With r2SCAN, we obtain for BaTeO₂(SO₄) [P2₁] a crystallographic density Dx of 4.72 g cm⁻³, a decomposition energy ΔEd (compound minus competing phases) of 37 meV per atom and an E_coh of 4.65 eV/atom. With r2SCAN, we obtain for Re₂FePt [P6̄m2] a crystallographic density Dx of 18.34 g cm⁻³, a decomposition energy ΔEd (compound minus competing phases) of 324 meV per atom, an E_coh of 6.28 eV/atom and a density of states at the Fermi energy of 0.66 per eV per atom. Calculations on Zr2Nb6Fe11 [P-6m2] with r2SCAN yield a crystallographic density Dx of 8.07 g cm⁻³, a decomposition energy ΔEd (compound minus competing phases) of 29 meV per atom, an E_coh of 5.39 eV/atom and a density of states at the Fermi energy of 0.86 per eV per atom. Calculations on MgNiAl₅ [Pmmn] with r2SCAN yield a crystallographic density Dx of 3.21 g cm⁻³, a decomposition energy ΔEd (compound minus competing phases) of 72 meV per atom, an E_coh of 3.64 eV/atom and a density of states at the Fermi energy of 0.37 per eV per atom. Calculations on Ti₆MnGe [P4̄m2] with r2SCAN yield a crystallographic density Dx of 5.32 g cm⁻³, a decomposition energy ΔEd (compound minus competing phases) of 57 meV per atom, an E_coh of 4.63 eV/atom and a density of states at the Fermi energy of 1.10 per eV per atom. With r2SCAN+rVV10, we obtain for La₂Sn₂O₅ [P2/c] a crystallographic density Dx of 6.01 g cm⁻³, a decomposition energy ΔEd (compound minus competing phases) of 122 meV per atom and an E_coh of 5.97 eV/atom. Calculations on Ta₂VBi [P4/nmm] with r2SCAN+rVV10 yield a crystallographic density Dx of 12.83 g cm⁻³, a decomposition energy ΔEd (compound minus competing phases) of 146 meV per atom, an E_coh of 5.95 eV/atom and a density of states at the Fermi energy of 0.81 per eV per atom. With r2SCAN, we obtain for Li₃GeS₂ [P3̄m1] a crystallographic density Dx of 2.45 g cm⁻³, a decomposition energy ΔEd (compound minus competing phases) of 29 meV per atom and an E_coh of 3.59 eV/atom. With r2SCAN, we obtain for MnFeGe [Pnma] a crystallographic density Dx of 7.62 g cm⁻³, an E_coh of 4.08 eV/atom and a density of states at the Fermi energy of 0.31 per eV per atom. Calculations on Sb₅B₂₄O₂N₂₂Br₆F [P1] with r2SCAN+rVV10 yield a crystallographic density Dx of 3.33 g cm⁻³, a decomposition energy ΔEd (compound minus competing phases) of 26 meV per atom and an E_coh of 6.08 eV/atom. Calculations on FeAlSi₂ [Cmcm] with r2SCAN yield a crystallographic density Dx of 4.50 g cm⁻³, a decomposition energy ΔEd (compound minus competing phases) of 66 meV per atom, an E_coh of 4.56 eV/atom and a density of states at the Fermi energy of 0.37 per eV per atom. With PBEsol, we obtain for NbMnBe₂ [R3̄m] a crystallographic density Dx of 6.17 g cm⁻³ and a density of states at the Fermi energy of 0.56 per eV per atom. With r2SCAN, we obtain for LaCr₃ [Cmcm] a crystallographic density Dx of 6.00 g cm⁻³, a decomposition energy ΔEd (compound minus competing phases) of 57 meV per atom, an E_coh of 3.54 eV/atom and a density of states at the Fermi energy of 0.46 per eV per atom. Calculations on ScAl3O6 [R3] with r2SCAN yield a crystallographic density Dx of 4.00 g cm⁻³, a decomposition energy ΔEd (compound minus competing phases) of 56 meV per atom and an E_coh of 6.57 eV/atom. With r2SCAN+rVV10, we obtain for BiB₄N₄ [R3̄m] a crystallographic density Dx of 4.08 g cm⁻³, a decomposition energy ΔEd (compound minus competing phases) of 63 meV per atom, an E_coh of 6.38 eV/atom and a density of states at the Fermi energy of 0.05 per eV per atom. Calculations on AgSnTe₃ [R3m] with r2SCAN+rVV10 yield a crystallographic density Dx of 7.24 g cm⁻³, an E_coh of 2.92 eV/atom and a density of states at the Fermi energy of 0.585 per eV per atom. Calculations on Pd₂InF₇ [C222₁] with r2SCAN yield a crystallographic density Dx of 5.43 g cm⁻³, a decomposition energy ΔEd (compound minus competing phases) of 41 meV per atom and an E_coh of 3.60 eV/atom. With r2SCAN, we obtain for HfO [P6̄2m] (no spin) a crystallographic density Dx of 12.98 g cm⁻³, an E_coh of 7.39 eV/atom and a density of states at the Fermi energy of 0.009 per eV per atom. With r2SCAN, we obtain for Nb3Ge5 [P-421m] a crystallographic density Dx of 7.96 g cm⁻³, a decomposition energy ΔEd (compound minus competing phases) of 51 meV per atom, an E_coh of 5.15 eV/atom and a density of states at the Fermi energy of 0.43 per eV per atom. With r2SCAN, we obtain for Ba5CuC2O2 [P2/m] a crystallographic density Dx of 4.13 g cm⁻³, a decomposition energy ΔEd (compound minus competing phases) of 47 meV per atom, an E_coh of 4.61 eV/atom and a density of states at the Fermi energy of 0.32 per eV per atom. Calculations on Ba₄CoFeN₄ [P2₁/m] with r2SCAN yield a crystallographic density Dx of 5.29 g cm⁻³, a decomposition energy ΔEd (compound minus competing phases) of 38 meV per atom and an E_coh of 4.32 eV/atom. With r2SCAN, we obtain for Mn2TiAl [Fm-3m] a crystallographic density Dx of 5.43 g cm⁻³, a decomposition energy ΔEd (compound minus competing phases) of -10 meV per atom, an E_coh of 3.98 eV/atom and a density of states at the Fermi energy of 0.82 per eV per atom. With r2SCAN, we obtain for La₂GaP [Cmcm] a crystallographic density Dx of 5.48 g cm⁻³, a decomposition energy ΔEd (compound minus competing phases) of 11 meV per atom, an E_coh of 4.77 eV/atom and a density of states at the Fermi energy of 0.55 per eV per atom. Calculations on Bi₃TeI₃F₄ [P3m1] with r2SCAN+rVV10 yield a crystallographic density Dx of 6.54 g cm⁻³, a decomposition energy ΔEd (compound minus competing phases) of 170 meV per atom and an E_coh of 2.97 eV/atom. With r2SCAN, we obtain for V₂GaSn [I4/mcm] a crystallographic density Dx of 6.98 g cm⁻³, a decomposition energy ΔEd (compound minus competing phases) of 168 meV per atom, an E_coh of 3.91 eV/atom and a density of states at the Fermi energy of 0.12 per eV per atom. With r2SCAN+U+rVV10, we obtain for Ti₃As₂O₉ [P2₁] (no spin) a crystallographic density Dx of 4.04 g cm⁻³. Calculations on CuNiF₇ [Imma] with r2SCAN yield a crystallographic density Dx of 3.96 g cm⁻³, a decomposition energy ΔEd (compound minus competing phases) of 21 meV per atom and an E_coh of 3.22 eV/atom. With r2SCAN+U+rVV10, we obtain for Bi₂Fe₂O₅ [P3̄] a crystallographic density Dx of 8.04 g cm⁻³, a decomposition energy ΔEd (compound minus competing phases) of 93 meV per atom and a density of states at the Fermi energy of 0.05 per eV per atom. Calculations on CuGa₂Si₂ [R3̄m] with r2SCAN yield a crystallographic density Dx of 5.35 g cm⁻³, a decomposition energy ΔEd (compound minus competing phases) of 221 meV per atom, an E_coh of 3.62 eV/atom and a density of states at the Fermi energy of 0.38 per eV per atom. Calculations on Cu₂MnTiO₆ [P1̄] with r2SCAN+U yield a crystallographic density Dx of 5.37 g cm⁻³ and a decomposition energy ΔEd (compound minus competing phases) of 40 meV per atom. Calculations on GeSeS [R3̄m] with r2SCAN+rVV10 yield a crystallographic density Dx of 4.69 g cm⁻³, a decomposition energy ΔEd (compound minus competing phases) of 143 meV per atom, an E_coh of 3.49 eV/atom and a density of states at the Fermi energy of 0.21 per eV per atom. In the lab, GeSeS (β) shows a density of 3.6 g/cm³ (after shock compression). Calculations on Ba₅CAs₂ [P1] with r2SCAN yield a crystallographic density Dx of 4.48 g cm⁻³, a decomposition energy ΔEd (compound minus competing phases) of 28 meV per atom, an E_coh of 3.79 eV/atom and a density of states at the Fermi energy of 0.22 per eV per atom.